| compound | space group | system | theory | remark | result |
|---|---|---|---|---|---|
| SiH3CH3* → SiH2CH3* + H* on Ni/Si-terminated NiSi(111) with 8.6 preadsorbed CO per nm² | - | surface cell area 1.16 nm² | harmonic transition-state theory on RPBE//rev-vdW-DF2 | the surface itself rearranges; the reactant is unbound in this method, so this means little | log10 of the forward rate constant in s⁻¹ (200 °C) -4.1; log10 of the forward rate constant in s⁻¹ (300 °C) -1.4; log10 of the forward rate constant in s⁻¹ (400 °C) 0.4 |
| gaseous Bi(OtBu) | - | name: (tert-butoxo)bismuth | binary-encounter-Bethe (BEB) theory on G0W0 levels//ωB97X-D3(BJ) | this method missed its lab check | peak total electron-impact ionization cross section 18.7 Å² |
| reaction Rh(MeCp)* + O* → Rh* + cyclo[C(CH3)(O)CHCHCHCH]* on Rh(100) | - | - | rev-vdW-DF2 | this method puts whole depositions too far uphill; a ligand is bound by another atom than usual; an adsorbate's ring lies on the surface, and has nearly left its metal | reaction energy (each species adsorbed separately) 0.56 eV |
| Ta | Im-3m | zirconium atoms randomly occupying tantalum lattice sites, defect-to-lattice-site ratio 12.0:100 | r2SCAN on PBEsol geometries | - | density of states at the Fermi level 1.3 states/(eV atom) |
| aqueous conversion of [TiCl(OH)3(H2O)2]⁻ (octahedral, doublet) to [TiCl(OH)3(H2O)]⁻ (trigonal bipyramidal, doublet) | - | water in the balanced reaction taken as liquid | ωB97M-V/SMD//B3LYP-D4 with 12 explicit outer waters and a learned potential's vibrations | not checked against measurements; unsure by about 10 kJ/mol | standard Gibbs energy change at 25 °C 16.0 kJ/mol |
| non-crystalline In-Ga oxide of metal composition In:Ga = 1:2 | - | Ga atom (neighbours O at 1.81, 1.82, 1.85 and 1.87 Å; nearest metal Ga at 3.14 Å; 2.42 Å from the defect) at interstitial H (charge +1; as a hydroxyl; nearest metals Ga at 2.4 Å, Ga at 2.5 Å, In at 3.0 Å, Ga at 3.2 Å and Ga at 3.3 Å) | HSE06 ΔSCF on r2SCAN geometries | not checked against measurements; a learned potential made the glass; includes a lasting rearrangement of the glass; without the cell's charged background, about 0.2 eV higher per unit of positive charge | core-level Ga 2p binding-energy shift (relative to its element's mean in the defect-free film) 0.24 eV |
| reaction cyclo[C(CH3)(Si)CHCHCHCH]* → (MeCp)* + Si* on Sc/Si-terminated ScSi(010) (axes c < a < b) | - | - | harmonic transition-state theory on optB88-vdW//rev-vdW-DF2 | the same calculation in rev-vdW-DF2 missed its lab check on barriers | log10 of the forward rate constant in s⁻¹ (200 °C) 10.5; log10 of the forward rate constant in s⁻¹ (300 °C) 10.8; log10 of the forward rate constant in s⁻¹ (400 °C) 11.0; log10 of the backward rate constant in s⁻¹ (300 °C, per site at unit coverages) -3.3 |
| a-In–Ga–Zn–O with cation ratio In:Ga:Zn = 4:1:1 | - | O atom (bonded to 1 In, 1 Ga and 2 Zn; 3.35 Å from the defect) at interstitial H (charge -1; as H on metal; nearest metals Zn at 1.8 Å, In at 1.8 Å, Zn at 3.2 Å, Ga at 3.4 Å and Ga at 3.7 Å) | r2SCAN | such values missed their lab check; a learned potential made the glass; usually not the lowest form at this charge; includes a lasting rearrangement of the glass | quadrupole coupling C_Q of ¹⁷O -3.68 MHz; field-gradient asymmetry η 0.81 |